Cd8SSeTe6 [F-43m, No. 216] | PET-OMAD-S (machine-learned potential) | volume: 32 Å³ per atom